First-principles data

compound & space group & expt. & theory & E$_f$ [eV/atom] \\
\hline
orthorhombic Zr$_3$As$_2$ & Pnma, #62 & - & r²SCAN & -1.20 \\
tetragonal ZnBeTe$_2$ & P$\bar{4}$m2, #115 & - & r2SCAN+rVV10 & -0.48 \\
marcasite-type cobalt ditelluride & - & formation enthalpy -19.5 kcal/mol (measured at 603-723 K, corrected to 298 K with estimated heat capacity change, emf cell) & r²SCAN & -0.17 \\
rhombohedral YBi$_3$O$_6$ & R$\bar{3}$, #148 & - & r²SCAN & -1.86 \\
KAg2PS4 & I-42m & - & r²SCAN & -0.60 \\
monoclinic guanidinium tribromocadmate (CdCN$_3$H$_6$Br$_3$) & C2/c, #15 & - & r2SCAN+rVV10 & -0.56 \\
orthorhombic Ba$_2$Y$_3$Si$_2$O$_8$F$_5$ & Pba2, #32 & - & r²SCAN & -3.82 \\
monoclinic MgInF$_5$ & C2/c, #15 & - & r²SCAN & -3.23 \\
rhombohedral CaRu$_3$O$_{12}$ & R3c, #161 & - & r²SCAN & -1.03 \\
orthorhombic ordered Hg$_{0.75}$Cd$_{0.25}$Te & Pmn2$_1$, #31 & - & r2SCAN+rVV10 & -0.24 \\
tetragonal AgCu$_2$SbTe$_4$ & I$\bar{4}$2m, #121 & - & r2SCAN+rVV10 & -0.05 \\
orthorhombic RbFe$_2$Se$_3$ & Cmcm, #63 & - & r2SCAN+rVV10 & -0.79 \\
rhombohedral ZnMoF$_6$ & R$\bar{3}$, #148 & - & r2SCAN+U & -2.69 \\
CuAuIn2Te4 & I-4 & - & r2SCAN+rVV10 & -0.29 \\
monoclinic ordered Cd$_{0.5}$Zn$_{0.5}$Te & Cm, #8 & - & r2SCAN+rVV10 & -0.51 \\
1T-titanium(IV) sulfide & - & formation enthalpy -407.1 kJ/mol (hexagonal, 298 K) & r2SCAN+rVV10 & -1.51 \\
hexagonal potassium dimesoperiodate (K$_4$I$_2$O$_9$) & P6$_3$/mmc, #194 & - & r²SCAN & -1.10 \\
monoclinic cesium diuranate (Cs$_2$U$_2$O$_7$) & C2/m, #12 & formation enthalpy -3220.1 kJ/mol (single crystal, 298.15 K, recalculated with revised auxiliary data, solution calorimetry) & r²SCAN & -3.03 \\
cubic CsYbBr$_3$ & Pm$\bar{3}$m, #221 & - & r2SCAN+rVV10 & -2.18 \\
HfP2Se6 & R3 & - & r2SCAN+rVV10 & -0.58 \\
triclinic Gd$_3$AlCrS$_7$ & P1, #1 & - & r²SCAN & -1.90 \\
monoclinic Sr$_3$TaO$_6$ & P2$_1$/c, #14 & - & r²SCAN & -2.99 \\
rhombohedral Bi$_3$O$_3$S & R$\bar{3}$, #148 & - & r²SCAN & -0.93 \\
tetragonal Ba$_3$SnO$_5$ & I4/mcm, #140 & - & r²SCAN & -2.53 \\